DFT results

Formula; System; Functional; Remark; Oxygen-17 quadrupolar coupling C_Q [MHz]
low-density a-InGaZnO4 (ρ = 5.53 g/cm³); "O atom (bonded to 1 In and 2 Ga; 2.57 Å from the defect) at interstitial H (charge -1; as a hydroxyl; nearest metals Ga at 2.4 Å, In at 2.6 Å, In at 2.7 Å, Ga at 2.7 Å and Ga at 2.9 Å)"; HSE06 on r²SCAN geometries; "such values missed their lab check; a learned potential made the glass; metals trap two of the electrons, and in HSE06 such forms are almost never as stable as charge +1"; 5.17